Simulation summary

crystal & symmetry & case & functional & remark & result \\
\hline
LiCo2Ru2P12 & C2/m & - & r²SCAN & - & average volume per atom 14.4 Å³/atom \\
TbMgNi2 & Fm-3m & - & r²SCAN & 4f moments left out; the magnetic order is undecided & magnetic moment per atom 0.00 Bohr magnetons per atom \\
S2 Sn1 Sr1 & Pm, No. 6 & - & r²SCAN+rVV10 & - & electron DOS mass 0.39 m₀; lightest principal electron mass 0.16 m₀; electron effective mass in the heaviest direction 0.46 m₀; energy of the next band above the CBM at the same k-point, relative to the CBM 1.34 eV; m*$_{DOS}$,h 0.43 m₀; hole effective mass in the lightest direction 0.15 m₀ \\
K4AuBi3 & C2 & no spin & r²SCAN+rVV10 & - & average volume per atom 37.6 Å³/atom \\